hexagonal Pd2Ge [P-62m], +2% biaxial strain in the (0001) plane
functional: r2SCAN+SOC
D(E) averaged from about 0.2 eV below to about 0.2 eV above EF: 0.235 states/eV per atom
strain energy: 4.792 meV/atom
average in-plane stress (tensile positive): 1.933 GPa

BeZnS2 [No. 115]
functional: LDA
V/N: 16 Å³/atom

Ni3Si [No. 139], keeping the Ni3Ge lattice
functional: BLYP
net magnetization: 0.0 μB per atom

WVN [No. 156]
functional: WC
E_form: -0.6 eV/atom